compound & system & functional & result \\
\hline
TS of H$_{3}$O⁺-assisted aqueous acid hydrolysis of the Ti–O bond in the Ti(OH)$_{3}$–OTi(OH)$_{3}$ cluster model of TiO$_{2}$ & 6 further explicit waters, etchant at 1 mol/L, hydrolysis; at this point: Ti-O breaks & ωB97M-V/SMD//B3LYP-D4 & Wiberg bond order between the central Ti and the leaving O 0.05; IAO charge on the central Ti atom 1.41 e; net atomic charge of the leaving O from IAO population analysis -0.66 e \\
intermediate in the aqueous cleavage of the Ti-O bond of Ti(OSiH3)2(OH)-OSiH3 (a cluster model of a silicate of Ti) by HCl & 3 further explicit waters, etchant at 1 mol/L, its parts already together, a path on which the metal first binds the new group; at this point: with the bond whole and a new group other than water on the metal & ωB97M-V/SMD//B3LYP-D4 & Wiberg bond order between the central Ti and the leaving O 0.29; IAO charge on the central Ti atom 1.39 e; net atomic charge of the leaving O from IAO population analysis -0.86 e; Wiberg bond index of the newly formed Ti–Cl bond 0.51 \\
second transition state for Ti–O bond cleavage in Ti(OH)$_{3}$-OTi(OH)$_{3}$ (TiO$_{2}$ cluster model) by H$_{3}$PO$_{4}$ in aqueous solution & 4 further explicit waters, etchant at 1 mol/L, a path on which the metal first binds the new group; at this point: Ti-O breaks & ωB97M-V/SMD//B3LYP-D4 & Wiberg bond order between the central Ti and the leaving O 0.18; IAO charge on the central Ti atom 1.49 e; net atomic charge of the leaving O from IAO population analysis -0.66 e \\